[r2SCAN] Li3Cu2P2 in R-3m: plasma frequency anisotropy ωp,mid/ωp,max along the principal axes = 1, CIELAB a* − b* = -6
[r²SCAN+rVV10] HgI4 in Cmcm: plasma frequency anisotropy ωp,mid/ωp,max along the principal axes = 0.94
[r²SCAN+rVV10] Heusler Li2CaSn (remark: only rough, in a semimetal): plasma frequency anisotropy ωp,mid/ωp,max along the principal axes = 1
[r2SCAN] SrAu in Cmcm: plasma frequency anisotropy ωp,mid/ωp,max along the principal axes = 0.76
[r2SCAN] ScN6 in P63/m: plasma frequency anisotropy ωp,mid/ωp,max along the principal axes = 0.60
[r2SCAN] Hf4CN2S2 in R-3m, wavelength: 633, thickness: 10 (remark: only rough, in a semimetal): plasma frequency anisotropy ωp,mid/ωp,max along the principal axes = 1
[r²SCAN+rVV10] Y2PCl2 in R-3m: plasma frequency anisotropy ωp,mid/ωp,max along the principal axes = 1
[r2SCAN] Li15Cu8Sn6 in R-3m: plasma frequency anisotropy ωp,mid/ωp,max along the principal axes = 1, CIELAB a* − b* = -30
[r²SCAN+rVV10] Hg4TaCl6 in P-31m: plasma frequency anisotropy ωp,mid/ωp,max along the principal axes = 1
[r2SCAN] Li3Sn in Fm-3m: plasma frequency anisotropy ωp,mid/ωp,max along the principal axes = 1
[r2SCAN] MgPdSb in P63mc: plasma frequency anisotropy ωp,mid/ωp,max along the principal axes = 1, CIELAB a* − b* = 41
[r2SCAN] Li2MgPb3 in Cmmm: plasma frequency anisotropy ωp,mid/ωp,max along the principal axes = 0.96
[r2SCAN] YTa2O6 in Pmn21: plasma frequency anisotropy ωp,mid/ωp,max along the principal axes = 0.71, avg. imaginary dielectric constant from band-to-band transitions (800–2500 nm) = 4.3, ⟨σ_abs⟩/V over the 700–1350 nm band for a small sphere in H₂O = 29.1 μm² per μm³, ⟨σ_abs⟩/V over the 400–700 nm band for a small sphere in H₂O = 4.7 μm² per μm³
[r2SCAN] Li3Ge in P63/mmc: plasma frequency anisotropy ωp,mid/ωp,max along the principal axes = 1
[r2SCAN] Li4Cu2AlSn in P-4m2: plasma frequency anisotropy ωp,mid/ωp,max along the principal axes = 1
[PBEsol] TaSeS in P63mc, wavelength: 633, thickness: 200: plasma frequency anisotropy ωp,mid/ωp,max along the principal axes = 1, reflectivity at 633 nm = 30 %, quasi-static Q_LSPR (−ε1/ε2) at 633 nm = 0.00, CIE L* = 55, CIELAB a* = 11, yellowness (b*) = -9